{"formula": "low-density a-InGaZnO₄ (ρ = 4.75 g/cm³)", "case": "Ga atom (neighbours O at 1.81, 1.83 and 1.94 Å; H at 1.58 Å; nearest metal Zn at 3.06 Å; 1.58 Å from the defect) at an O vacancy holding one H (charge -1; as H on metal; the missing O was bonded to 1 In, 1 Ga and 1 Zn; nearest metals Zn at 1.6 Å, Ga at 2.0 Å, In at 2.5 Å, Ga at 3.2 Å and Zn at 3.7 Å)", "xc": "HSE06 ΔSCF on r2SCAN geometries", "remark": "not checked against measurements; a learned potential made the glass; metals trap two of the electrons, and in HSE06 such forms are almost never as stable as charge +1; without the cell's charged background, about 0.2 eV higher per unit of positive charge", "ΔBE(Ga 2p) relative to the Ga mean in the defect-free film [eV]": -0.05}